DFT results

orthorhombic silver(I) sulfide (space group Cmcm); r²SCAN+rVV10; lowest phonon frequency ω_min across Γ (acoustic modes excluded) and the cell-doubling q-points in vdW-inclusive r2SCAN: 17 cm-1
cubic ordered In₀.₈₇₅Al₀.₁₂₅As (space group F4̄3m); r²SCAN+rVV10; lowest phonon frequency ω_min across Γ (acoustic modes excluded) and the cell-doubling q-points in vdW-inclusive r2SCAN: 37 cm-1